gaseous FeCp⁻, quintet, anion of: (cyclopentadienyl)iron | ωB97X-D3(BJ) | Fe Hirshfeld charge: -0.39 e | Hirshfeld fragment charge of Cp: -0.61 e | unpaired spin population on iron from Hirshfeld analysis: 3.84 | Hirshfeld α − β electron population of the cyclopentadienyl ligand: 0.16
gaseous FeBr(CO)⁺, quintet, cation of: bromo(carbonyl)iron | ωB97X-D3(BJ) | Fe Hirshfeld charge: 0.69 e | Br Hirshfeld charge: -0.01 e | net Hirshfeld charge on coordinated CO: 0.33 e | unpaired spin population on iron from Hirshfeld analysis: 3.68 | unpaired spin population on bromine from Hirshfeld analysis: 0.27 | Hirshfeld spin population of the CO ligand: 0.05